Calculated properties

At the HSE level, fluorine interstitial close to the amorphous Al₂O₃/amorphous InGaZnO₄ interface (distance to interface 1 = 0.2 Å, in a-Al₂O₃, CN(Al) = 2 at q = +1, CN(Al) = 3 at q = -1) (remark: one site in one model; a metastable level; the glass itself may hold the carrier; includes a wider rearrangement of the stack; this method missed its lab check; includes rebonding) shows an energy of the vertical 0 → -1 charge transition level measured from the valence band edge of amorphous InGaZnO₄ of 2.72 eV, an E(q = -1, geometry of q = 0) − E(q = -1, relaxed geometry) of 1.93 eV and a mass-weighted atomic displacement on charge capture or emission, ΔQ (0/-1) of 8.0 amu^½ Å.
According to HSE, Zn_Si defect near the interface between amorphous SiO₂ and the amorphous InGaZnO₄ beneath it (within a-SiO₂, 0.8 Å beyond interface 2, first shell of 4 O) (remark: one site in one model; a metastable level; includes a wider rearrangement of the stack; not converged with the cell's size; this method missed its lab check; includes rebonding) has an energy of the vertical -1 → -2 charge transition level measured from the valence band edge of amorphous InGaZnO₄ of 3.19 eV, an E(q = -2, geometry of q = -1) − E(q = -2, relaxed geometry) of 1.54 eV, an energy of the vertical -2 → -1 charge transition level measured from the valence band edge of amorphous InGaZnO₄ of 0.49 eV, an E(q = -1, geometry of q = -2) − E(q = -1, relaxed geometry) of 1.15 eV and a mass-weighted atomic displacement on charge capture or emission, ΔQ (-1/-2) of 6.1 amu^½ Å.
At the HSE level, oxygen interstitial close to the amorphous HfO₂/amorphous InGaZnO₄ interface (0.7 Å from interface 2 inside amorphous InGaZnO₄, coordinated by 1 Hf + 1 In + 1 O in the +1 charge state and by 2 Hf + 1 In in the -2 state) (remark: one site in one model; this method missed its lab check; includes rebonding) shows an energy of the vertical +1 → 0 charge transition level measured from the valence band edge of amorphous InGaZnO₄ of 3.29 eV, an E(q = 0, geometry of q = +1) − E(q = 0, relaxed geometry) of 1.67 eV, an energy of the vertical 0 → +1 charge transition level measured from the valence band edge of amorphous InGaZnO₄ of 0.29 eV, an E(q = +1, geometry of q = 0) − E(q = +1, relaxed geometry) of 1.32 eV and a mass-weighted atomic displacement on charge capture or emission, ΔQ (+1/0) of 6.4 amu^½ Å.